- (001)-oriented Be5Pd2Rh4 surface in I4mm, sites: 1: RPA, on RPBE's structures RPA adsorption energy of N -0.84 eV, RPA adsorption energy of O 0.06 eV, ΔΔE_ads(N − O) at the RPA level -0.90 eV